DFT results

## Ca₆Bi₂S₉ (C2/c)
r2SCAN+rVV10 results
density: 3.80 g/cm³
energy above competing phases: 41 meV/atom
cohesive energy: 4.56 eV/atom

## Lu₂Zn₄HfO₄S₅ (C222)
DFT-r2SCAN results
density: 6.01 g/cm³
energy above competing phases: 66 meV/atom
cohesive energy: 5.14 eV/atom

## LaFe₂Ge₂ (I4/mmm)
DFT-r2SCAN results
density: 7.18 g/cm³
energy above competing phases: 43 meV/atom
cohesive energy: 4.64 eV/atom
states at Fermi level: 0.55 per eV per atom

## YBeAlO₄ (Pnma)
DFT-r2SCAN results
density: 4.29 g/cm³
energy above competing phases: 53 meV/atom
cohesive energy: 6.65 eV/atom

## Li₆GeTe (I4₁/amd)
r2SCAN+rVV10 results
density: 3.07 g/cm³
energy above competing phases: 14 meV/atom
cohesive energy: 2.67 eV/atom

## Mg2PN3 (Cmc21)
r2SCAN+rVV10 results
density: 3.14 g/cm³
energy above competing phases: -247 meV/atom
cohesive energy: 4.77 eV/atom

## rutile HfO₂
DFT-r2SCAN results
density: 9.30 g/cm³
cohesive energy: 7.81 eV/atom
lab value: HfO2 (phase not stated): density 10.108 g/cm³ (X-ray diffraction), cohesive energy 7.815 eV per atom (heats of formation)

## Sr₄HfTi₃O₁₂ (P4/mnc)
DFT-HSE06 results
density: 5.84 g/cm³
energy above competing phases: 18 meV/atom